First-principles data

Zn2HfO4 [C2/m] by HSE06 → theoretical direct band gap 4.56 eV, theoretical band gap including spin-orbit coupling 4.55 eV
Ba4TiN4 [P-1] by HSE06 → theoretical direct band gap 1.68 eV, theoretical band gap including spin-orbit coupling 1.65 eV
johachidolite (CaAlB₃O₇) by HSE06 → theoretical direct band gap 7.26 eV
Ta₂Ni₃Se₈ [No. 55] by HSE06 → theoretical direct band gap 1.01 eV, theoretical band gap including spin-orbit coupling 0.76 eV
barium hydride chloride (BaHCl) [No. 129] by HSE06 → theoretical direct band gap 4.52 eV, theoretical band gap including spin-orbit coupling 4.51 eV
CuNiO2 [C2/m] by r2SCAN+U → theoretical direct band gap 1.59 eV
Ba₃La₄O₉ [No. 146] by HSE06 → theoretical direct band gap 4.37 eV, theoretical band gap including spin-orbit coupling 4.32 eV
Cu₃SI [No. 62] by HSE06 → theoretical direct band gap 1.72 eV
NbSeBr₃ [No. 13] by HSE06 → theoretical direct band gap 1.82 eV, theoretical band gap including spin-orbit coupling 1.68 eV
CdZn₂O₃ [No. 9] by HSE06 → theoretical direct band gap 1.73 eV, theoretical band gap including spin-orbit coupling 1.72 eV, mass per unit volume 6.09 g/cm^3, E_hull (compound itself excluded from the hull) 31 meV/atom
Hg₂Cd₃SeS₄ [No. 119] by HSE06 → theoretical direct band gap 1.04 eV
RhNbO₄ [No. 109] by HSE06 → theoretical direct band gap 2.51 eV, theoretical band gap including spin-orbit coupling 2.51 eV
Ra₂BiFeS₅ [No. 62] by HSE06 → theoretical direct band gap 2.35 eV, theoretical band gap including spin-orbit coupling 2.23 eV
Mg₂HgTe₃ [No. 9] by HSE06 → theoretical direct band gap 2.02 eV, theoretical band gap including spin-orbit coupling 1.74 eV, mass per unit volume 5.10 g/cm^3, E_hull (compound itself excluded from the hull) 9 meV/atom
ZnSnAsP [No. 24] by HSE06 → theoretical direct band gap 1.20 eV
dirubidium trimolybdate (Rb₂Mo₃O₁₀) [No. 15] by HSE06 → theoretical direct band gap 5.13 eV, theoretical band gap including spin-orbit coupling 5.06 eV, mass per unit volume 3.73 g/cm^3, E_hull (compound itself excluded from the hull) -19 meV/atom
MgHg₄Te₅ [No. 119] by HSE06 → theoretical direct band gap 0.44 eV, theoretical band gap including spin-orbit coupling 0.15 eV
NdBiAl₂O₆ [No. 44] by HSE06 (remark: 4f levels left out) → theoretical direct band gap 4.64 eV, theoretical band gap including spin-orbit coupling 3.73 eV
lutetium scandium oxide (LuScO₃) [No. 73] by HSE06 → theoretical direct band gap 5.70 eV
SrCaYBiO₆ [No. 2] by HSE06 → theoretical direct band gap 4.00 eV, theoretical band gap including spin-orbit coupling 3.85 eV
Ge₂As₂Te₅ [No. 164] by HSE06 → theoretical direct band gap 0.60 eV
Li(NH3)I [Cmc21] by HSE06 → theoretical direct band gap 5.24 eV
ullmannite-type BiIrS by HSE06 → theoretical direct band gap 1.76 eV, theoretical band gap including spin-orbit coupling 1.21 eV
silver gallium ditelluride (AgGaTe₂) [No. 115] by r2SCAN+rVV10 → theoretical direct band gap 0.09 eV [experiment: AgGaTe2 (chalcopyrite, I-42d): band gap = 1.35 eV]
Mg₂HgZn₂Se₅ [No. 119] by HSE06 → theoretical direct band gap 1.92 eV, theoretical band gap including spin-orbit coupling 1.81 eV
Na₂UTiO₆ [No. 146] by HSEsol → theoretical direct band gap 4.23 eV, mass per unit volume 5.42 g/cm^3, E_hull (compound itself excluded from the hull) 45 meV/atom
BiScSe3 [P21/m] by HSE06 → theoretical direct band gap 1.90 eV
K₂ZnTiO₄ [No. 29] by HSE06 → theoretical direct band gap 5.41 eV, mass per unit volume 3.30 g/cm^3, E_hull (compound itself excluded from the hull) 0 meV/atom
calcite (calcium carbonate) by r²SCAN → theoretical direct band gap 5.91 eV
KNaGeO₃ [No. 33] by HSE06 → theoretical direct band gap 5.01 eV, theoretical band gap including spin-orbit coupling 5.01 eV
TaNbO₄ [No. 88] by HSE06 → theoretical direct band gap 1.63 eV, theoretical band gap including spin-orbit coupling 1.45 eV, mass per unit volume 8.03 g/cm^3, E_hull (compound itself excluded from the hull) 55 meV/atom
HgIn₄As₄Se [No. 160] by HSE06 → theoretical direct band gap 0.30 eV